GGA-PBEsol run on TiOHCl in Pmm2, (001) biaxial strain, ε = +0.8% finished: average DOS within approximately ±0.2 eV of the Fermi level = 0.418 states/eV per atom, mean Fermi velocity ⟨v_F⟩ = 2.240 10⁵ m/s, degree of spin polarisation around E_F = -5.53 %, maximum site-projected spin moment = 0.867 Bohr magnetons, strain energy = 0.604 meV/atom, ⟨σ_∥⟩ (tension positive) = 1.220 GPa
GGA-PBE run on CoPtNi in Imm2 finished: average DOS within approximately ±0.2 eV of the Fermi level = 0.965 states/eV per atom, mean Fermi velocity ⟨v_F⟩ = 3.219 10⁵ m/s, degree of spin polarisation around E_F = -63.34 %, maximum site-projected spin moment = 1.966 Bohr magnetons
rSCAN run on WNaK₂F₆ in Fm-3m finished: average DOS within approximately ±0.2 eV of the Fermi level = 1.645 states/eV per atom
vdW-DF-C09 run on FeMo₂ in Fmmm, +3% axial strain along [001] at fixed cross-section finished: average DOS within approximately ±0.2 eV of the Fermi level = 0.699 states/eV per atom, mean Fermi velocity ⟨v_F⟩ = 5.199 10⁵ m/s, degree of spin polarisation around E_F = 9.41 %, maximum site-projected spin moment = 2.313 Bohr magnetons
rev-vdW-DF2 run on BiTaTe4 in P-6m2, -0.75% uniaxial strain along [11-20] finished: average DOS within approximately ±0.2 eV of the Fermi level = 0.894 states/eV per atom, strain energy = 0.349 meV/atom, uniaxial stress σ (positive in tension) = -0.313 GPa
PBE+rVV10L run on Ru₃ZrC in Pm-3m finished: average DOS within approximately ±0.2 eV of the Fermi level = 0.306 states/eV per atom
DFT-LDA run on Al₇Co in Pmmm, (001) biaxial strain, ε = +1% finished: average DOS within approximately ±0.2 eV of the Fermi level = 0.344 states/eV per atom, strain energy = 1.764 meV/atom, ⟨σ_∥⟩ (tension positive) = 2.018 GPa
LAK run on Ga₄SbN₃ in P-43m, lattice parameters set to Ga₄AsN₃ values finished: average DOS within approximately ±0.2 eV of the Fermi level = 0.191 states/eV per atom